Al/Rh-terminated RhAl(110) with adsorbed AlFI3 by rev-vdW-DF2 (remark: an adsorbate has partly split; some starts fell apart, so it may be short-lived) -> longest aluminum-iodine bond length in the adsorbate 3.23 angstrom
AlClI3 adsorbed on Al-terminated γ-TiAl(110) by rev-vdW-DF2 (remark: a bond is so stretched that an adsorbate may be little more than its pieces) -> longest aluminum-iodine bond length in the adsorbate 2.94 angstrom